diamond cubic Si in Fd-3m, No. 227, defect pair of a Si vacancy and substitutional Al (VSi–AlSi), charge 0, spin 1/2, about C2h symmetry, nucleus: Al with 6 Si at 2.75 to 2.80 Å, part of the defect, 2.75 Å from the atom with the most spin by HSE (remark: sensitive to the k-mesh; the isotropic part lacks core polarization) -> isotropic ²⁷Al hyperfine coupling a -81.4 MHz, axial ²⁷Al hyperfine coupling b (A∥ = a + 2b) -1.15 MHz